* Si(100)-(2×1), with one Br on each dimer atom, one impact of a neutral 25 eV Ar atom, incident along the normal, aimed at a point 0.1 Å from the highest atom, which is Br, on a line that passes 0.10 Å from Br 2.1 Å above the top and 0.70 Å from Si at the top, slab at 0 K, depths below the host's highest atom, negative above it: r2SCAN molecular dynamics (remark: one trajectory, not a mean) ΔPE at 1.2 fs -0.01 eV, ΔPE at 7.1 fs 0.03 eV, ΔPE at 13 fs 0.69 eV, ΔPE at 19.2 fs 5.44 eV, ΔPE at 26.8 fs 17.85 eV, ΔPE at 33.9 fs 6.75 eV